HSE12s run on Ni2AuZn, film, in (100) orientation,, about 8 Å thick (on the ordered crystal's own axes) finished: calculated band gap = 0.00 eV
rev-vdW-DF2 run on IrRh (space group Pmmn), (110) surface, 11.0 Å film (remark: doubtful: it includes the strain energy of another functional's geometry) finished: surface energy = 2.60 J/m²
vdW-DF run on Ba4Sr3CaTe8 (space group R-3m) (remark: doubtful: it includes the strain energy of another functional's geometry) finished: formation energy = -1.98 eV per atom
PBEsol run on SnPbGe5Se5Te2 (space group Imm2) finished: calculated band gap = 0.00 eV
MACE-MPA-0 (machine-learned potential) run on B8 baria(11-20) surface, 7.5 Å film finished: surface energy = 0.48 J/m²
r²SCAN run on HfZrTi2Cu4Si8 (space group #107) finished: density of states within about 0.4 eV of the Fermi level = 0.385 states/eV per atom, energy of mixing from ZrTiCu2Si4 and HfTiCu2Si4 in the P4mm structure = 0.247 meV/atom
PBEsol run on rhombohedral dysprosium oxide fluoride finished: net magnetic moment = 1.67 μB per atom
PBEsol run on Rh3Pt5 (space group I4/mmm) finished: formation energy = -0.01 eV per atom
HSE06@PBE run on BaSnO3 (space group P4/mmm), under -3% of biaxial strain in the (001) plane finished: calculated widest gap near the Fermi level = 3.186 eV, calculated gap between filled and empty levels = 3.186 eV [lab value: unstrained BaSnO3 (cubic perovskite, Pm-3m): band gap 3.0 eV (indirect, approximate)]
PBEsol run on ZrMoO4 (space group I41/amd), (110) surface, 8.8 Å film finished: electron affinity = 3.27 eV
r²SCAN run on LaRhGe (space group C2/m), (110) surface, 8.2 Å film finished: mean distance to the nearest neighbour = 2.499 Å, distance between the film's outermost nuclei = 7.232 Å, shortest distance between two atoms = 2.436 Å
SevenNet-l3i5 (machine-learned potential) run on Sc6O3N2 (space group #12) finished: volume = 12.5 Å³ per atom
HSEsol run on Ca2RhGeSn(010) surface (space group #12), 8.8 Å film finished: calculated band gap = 0.00 eV
r²SCAN run on ordered In0.5Al0.5P (space group #25), neutral interstitial copper (Cu_i), 24-atom cell, from the pure elements (remark: doubtful: it includes the strain energy of another functional's geometry) finished: formation energy = 1.97 eV
LDA run on Ta2W(10-11) surface (space group #164), 9.2 Å film finished: density of states within about 0.2 eV of the Fermi level = 1.045 states/eV per atom
HSE06+D3(BJ) run on InBi4Se7 (space group #164) (remark: doubtful: the average over energy may be far from the value at the Fermi level itself, and can even change the other way) finished: density of states within about 0.4 eV of the Fermi level = 0.229 states/eV per atom